First-principles data

crystal; symmetry; functional; remark; formation energy [eV/atom]; observed
Ca2Ge2TeSe3; Pm; rev-vdW-DF2; -; -1.06; -
CdSnTeO6; P312; BEEF-vdW; -; -1.29; -
Lu3SnC; Pm-3m; optB88-vdW; -; -0.70; -
CaAgAs; I4/mmm; optB86b-vdW; -; -0.67; -
K2SnCl6; P-3m1; r2SCAN+rVV10; -; -1.76; K2SnCl6 (Fm-3m): formation enthalpy = -362.9 kcal/mol (single crystal)
Ta2Co3Cu; R-3m; AM05; doubtful: it includes the strain energy of another functional's geometry; -0.15; -
WMo2Si6; C222; SCAN; doubtful: it includes the strain energy of another functional's geometry; -0.35; -
GeTa3C3Sn; Amm2; PET-MAD-S 1.6 (machine-learned potential); -; 0.34; -
TaTiMo3; I4mm; r2SCAN; -; -0.14; -
Zr3TiN4O2; Amm2; MACE-MPA-0 (machine-learned potential); -; -2.05; -
Y2MnFe3Al4C2; Fmmm; AM05; doubtful: it includes the strain energy of another functional's geometry; -0.37; -
Ge4SnC3; P3m1; LDA; doubtful: it includes the strain energy of another functional's geometry; 0.70; -